Simulation summary

## Hf-Nb-Al compound HfNb2Al (P4/mmm)
DFT-HSE06 results
theoretical bandgap: 0.0 eV

## Ba-Mg-Pt-Al compound BaMgPt2Al (I-4m2)
DFT-HSE06 results
theoretical bandgap: 0.0 eV

## Ge3 Mo2 Si1 (Amm2)
DFT-r2SCAN results
theoretical bandgap: 0.0 eV

## As1 Gd2 O2 (I4/mmm)
DFT-HSE06 results
theoretical bandgap: 0.0 eV